First-principles data

revPBE gives a gallium-for-zinc substitution in Cd₂ZnTe₃ [P3m1, #156] (site fraction 1/4) (remark: doubtful: the moment doesn't fit the electron count, so bands are partly filled on this k-mesh) a net spin moment of the cell of 0.639 μB and a largest spin moment on one atom of 0.115 μB.